Simulation summary

Compound & Symmetry & Functional & Remark & Highest phonon wavenumber at q = 0 (without LO–TO splitting) [cm⁻¹] \\
\hline
Mn2CoSb & Imm2 & r2SCAN & without LO-TO splitting & 240 \\